Computed values

PET-MAD-S 1.6 (machine-learned potential) run on silver aluminum sulfide in P3m1, +1.5% biaxial strain in the (0001) plane finished: E_strain = 3.839 meV atom⁻¹, average of the two in-plane principal stresses (tension taken as positive) = 2.187 GPa
r2SCAN run on Cd5HgSe6 in P31m finished: softest optical mode frequency at q = 0 (negative if unstable) = 29.05 cm⁻¹, average κL at 300 K = 2.107 W m-1 K-1, κL,c(300 K) = 2.375 W m-1 K-1
LDA+U run on GdRbS2 in R-3m finished: maximum spin magnetic moment on a single atom = 6.877 μ_B
PBEsol run on Li4CaAs2 in R-3m finished: enthalpy of formation = -0.86 eV per atom
vdW-DF-C09 run on ZrIr2 in Cmmm finished: mean density of states in a window of roughly ±0.2 eV centred on EF = 0.612 states/eV per atom
r2SCAN run on Gd3ScO in Pm-3m, +1.2% biaxial strain in the (001) plane (remark: not the ground state; without LO-TO splitting) finished: highest optical phonon frequency at Γ = 271 cm⁻¹
HSE06 run on Ca2GeTe2F2 in P-4m2 finished: computed minimum vertical band gap = 2.084 eV
PBEsol run on AgCd2AlSe4 in I-4, at 2 GPa finished: volume per atom = 25.2 A^3/atom
HSE06 run on NaCuSe in P-6m2 finished: computed E_gap = 0.91 eV
rigid-ion Morse (force field) run on Ni2GeO4 in Fd-3m, +2% biaxial strain in the (001) plane, other dimensions held finished: E_strain = 9.869 meV atom⁻¹, average of the two in-plane principal stresses (tension taken as positive) = 7.355 GPa
SevenNet-0 (machine-learned potential) run on Ca3LaFe4C4 in I4mm, -1.5% biaxial strain in the (100) plane finished: E_strain = 2.289 meV atom⁻¹, average of the two in-plane principal stresses (tension taken as positive) = -1.512 GPa
r2SCAN run on Sr2Na2AsPO8 in Amm2 finished: enthalpy of formation = -2.53 eV per atom
r2SCAN run on Ta6Cd3Ag in Amm2 finished: length of lattice vector a = 4.774 Å, b-axis lattice constant = 4.774 Å, length of lattice vector c = 16.38 Å, mass per unit volume = 13.62 g/cc, mean distance to the closest neighbouring atom = 2.827 Å, mean separation ⟨d⟩ between tantalum and its 8 closest neighbors = 2.853 Å
r2SCAN run on YInSe3 in Pnma finished: electron band mass = 0.38 mₑ
PBEsol run on KNi2Se2 in I4/mmm, at 8 GPa finished: ρλ along the c-axis = 25.16 10⁻¹⁶ Ω m²
PET-MAD-S 1.6 (machine-learned potential) run on Ga4PBi3 in R3m finished: G_VRH = 27.86 GPa, polycrystalline Young's modulus (Hill) = 69.89 GPa, elastic modulus C11 = 86.05 GPa, elastic modulus C12 = 29.57 GPa, elastic modulus C13 = 24.05 GPa, elastic modulus C33 = 99.19 GPa